[DD-PBE0 on HSE06 geometries] cubic Y2O3 (Ia-3), N on O's site, charge +3, spin 1, about C1 symmetry, nucleus: Y with 5 O at 2.15 to 2.38 Å and 1 N at 2.45 Å, 2.45 Å from the atom with the most spin (remark: this charge is never the stable one; the isotropic part lacks core polarization): A_iso(⁸⁹Y) = 4.39 MHz, axial component b of the ⁸⁹Y hyperfine tensor (where A∥ = a + 2b) = -2.19 MHz
[DD-PBE0 on HSE06 geometries] diamond cubic elemental silicon (Fd-3m), Y(i) center, charge 0, spin 3/2, about Td symmetry, nucleus: Y with 10 Si at 2.56 to 2.84 Å, part of the defect and with the most spin (remark: hardly checked against measurements for such a metal; the ground state is unsure; probably depends on the cell's size; the orbital term is left out, and may be large; the isotropic part lacks core polarization): A_iso(⁸⁹Y) = 0.06 MHz, axial component b of the ⁸⁹Y hyperfine tensor (where A∥ = a + 2b) = 0.00 MHz